{"compound": "amorphous InGaZnO4 of low density (5.24 g/cm³)", "system": "O atom (bonded to 1 In and 2 Ga; 3.19 Å from the defect) at interstitial H (charge -1; as H on metal; nearest metals Ga at 1.5 Å, Zn at 2.7 Å, Ga at 2.8 Å, Ga at 3.0 Å and In at 3.0 Å)", "method": "r2SCAN meta-GGA", "remark": "such values missed their lab check; a learned potential made the glass; usually not the lowest form at this charge", "NQCC C_Q for ¹⁷O [MHz]": 3.71, "ηQ": 0.49}